* 24R-silicon carbide, (0001)-plane biaxial strain: +3%: PET-OMAD-S (machine-learned potential) strain energy 30.91 meV/atom, half-trace of the in-plane stress tensor (compression negative) 15.08 GPa
* Pb$_5$CdTe$_6$ (space group C2/m), +2% [100] uniaxial strain: GGA-PBEsol strain energy 1.813 meV/atom, uniaxial tensile stress (negative in compression) 0.898 GPa